Q: What does r²SCAN ΔSCF on r²SCAN+rVV10 geometries give for a C atom (in a molecule with no bond to the surface; bonded to 3 H and C; one of 3 alike) of intact adsorbed tBuCOOH on low-cristobalite SiO2 (101) facet carrying trimethylsilyloxy groups at 2.4/nm² and OH at 2.4/nm² (coverage 0.61 per nm²) (remark: its lab check passed, but had no case like this; one of several forms of this termination; at best metastable, as a reacted form is lower)?
A: The core-level C 1s binding energy (from the vacuum level of the adsorbate-free surface, calibrated to one measured line) is 289.85 eV.

Q: What does PBEsol ΔSCF on r²SCAN+rVV10 geometries give for a C atom (in C8H25N4Sn; bonded to 3 H and N; 1.7 Å above the adsorbate-free surface's top heavy atom; one of 6 alike) of reacted Sn(NMe2)4 (turned into C8H25N4Sn (with H from the slab, on Hf and N)) on aminated monoclinic HfO2(001), with 3.8 bridging NH2 and 3.8 bridging OH per nm² (coverage 0.95 per nm²) (remark: its lab check passed, but had no case like this; the surface is metastable, as it has a lower form; other products may be lower)?
A: The core-level C 1s binding energy (from the vacuum level of the adsorbate-free surface, calibrated to one measured line) is 289.57 eV.

Task: estimate the r²SCAN ΔSCF on r²SCAN+rVV10 geometries result for a C atom (in C4H12NSi; bonded to 3 H and C; one of 2 alike) of the adsorbed product of the step N-H* + SiH2(NEt2)2 → N-SiH2(NEt2)* + HNEt2 on (111) face of TiN with NH filling all positions of the missing next nitrogen layer (coverage 1.08 per nm²) (remark: its lab check passed, but had no case like this; an idealized termination; the product may have lower forms; the hole is probably overscreened in this small cell; a charge-transfer final state, so the main line may lie higher).
Answer: core-level C 1s binding energy (from the Fermi level, calibrated to one measured line) 286.43 eV

Task: estimate the r²SCAN ΔSCF on r²SCAN+rVV10 geometries result for a C atom (in C2H5; bonded to 3 H and C) of reacted ZnEt2 (split into C2H5Zn (on Cu and O) and C2H5O (with O from the slab, with no bond to the surface)) on bare (111) face of Cu2O (coverage 0.81 per nm²) (remark: its lab check passed, but had no case like this; another termination may be more stable; the surface is metastable, as it has a lower form; includes a rearrangement of the slab; other products may be lower).
Answer: core-level C 1s binding energy (from the vacuum level of the adsorbate-free surface, calibrated to one measured line) 290.40 eV

Q: What does PBEsol ΔSCF on r²SCAN+rVV10 geometries give for a C atom (in a molecule with no bond to the surface; bonded to 3 H and C; one of 9 alike) of intact adsorbed Ta(NtBu)(NEt2)3 on (0001)-oriented β-Si3N4 with surface concentrations of 6.0 × 10¹⁴ NH2/cm² and 6.0 × 10¹⁴ NH/cm² (coverage 0.67 per nm²) (remark: its lab check passed, but had no case like this)?
A: The core-level C 1s binding energy (from the vacuum level of the adsorbate-free surface, calibrated to one measured line) is 289.10 eV.

Q: What does PBEsol ΔSCF on r²SCAN+rVV10 geometries give for a C atom (in C4H10O2Si; bonded to 2 H, O and C; one of 2 alike) of the adsorbed product of the step O-H* + O-Si(OEt)3* → (O)2Si(OEt)2* + EtOH (earlier: Si(OEt)4 binds at O-H and loses OEt as EtOH) on hydroxylated α-Al2O3(0001), with 15.3 bridging OH per nm² (coverage 0.73 per nm²) (remark: its lab check passed, but had no case like this; the product may have lower forms)?
A: The core-level C 1s binding energy (from the vacuum level of the adsorbate-free surface, calibrated to one measured line) is 291.09 eV.

Task: estimate the RPBE ΔSCF on r²SCAN+rVV10 geometries result for a C atom (bonded to H, 2 C and Ru, and to Mo of the surface) of intact adsorbed (2,4-dimethylpentadienyl)(ethylcyclopentadienyl)ruthenium on clean Mo(110) (coverage 0.89 per nm²) (remark: its lab check passed, but had no case like this; partly dissociated, with a bond stretched by over 18%).
Answer: core-level C 1s binding energy (from the Fermi level, calibrated to one measured line) 284.79 eV

Task: estimate the PBEsol ΔSCF on r²SCAN+rVV10 geometries result for a C atom (bonded to 3 H and C) of intact adsorbed EtOH on fluorinated ZnO(10-10) (wurtzite) with F at 11.9 per nm² (coverage 0.75 per nm²) (remark: its lab check passed, but had no case like this; the surface is metastable, as it has a lower form).
Answer: core-level C 1s binding energy (from the vacuum level of the adsorbate-free surface, calibrated to one measured line) 290.73 eV